Calculated properties

r2SCAN+D4 predicts that HfMo6S14I4Br2Cl6 (space group C2) has a net magnetization of 0.00 Bohr magnetons per atom. r2SCAN meta-GGA gives La2Rh (space group Pnnm) a net magnetization of 0.00 Bohr magnetons per atom. r2SCAN+rVV10 gives Mg4MnO4N (space group I4/mmm) a net magnetization of 0.00 Bohr magnetons per atom. r2SCAN meta-GGA predicts that Mn5O4 (space group Cm) has a net magnetization of 0.56 Bohr magnetons per atom. r2SCAN meta-GGA gives NaMn4CoBi4 (space group C2/m) a net magnetization of 1.69 Bohr magnetons per atom. r2SCAN meta-GGA predicts that NiPd3Si4 (space group Pmc21) has a net magnetization of 0.00 Bohr magnetons per atom. r2SCAN meta-GGA predicts that BaTb2Rh3Ir3 (space group P-3m1) (remark: 4f moments left out) has a net magnetization of 0.00 Bohr magnetons per atom. r2SCAN meta-GGA predicts that Sc4BiSb3 (space group Pm-3m) has a net magnetization of 0.00 Bohr magnetons per atom. r2SCAN meta-GGA gives NaTi9S16 (space group P-3m1) a net magnetization of 0.00 Bohr magnetons per atom. r2SCAN+rVV10 predicts that NaAgSiS3 (space group C2221) has a net magnetization of 0.00 Bohr magnetons per atom. r2SCAN meta-GGA gives VNi5 (space group P2/m) a net magnetization of 0.34 Bohr magnetons per atom. r2SCAN meta-GGA predicts that Ba2ZnN2 (space group I4/mmm) has a net magnetization of 0.00 Bohr magnetons per atom.